{"formula": "Nb2SSeTe2", "sg": "P3m1", "case": "P3m1 order with 10% unlike pairs", "xc": "PET-OMAD-S (machine-learned potential)", "remark": "doubtful: it includes the strain energy of another functional's geometry", "ΔE relative to the P3m1 ordered structure (0% unlike pairs) [meV per atom]": 1.340}